Simulation summary

crystal	space group	functional	calculated band-gap energy [eV]
Lu<sub>3</sub>Sb<sub>2</sub>S	P-3m1	HISS	0.00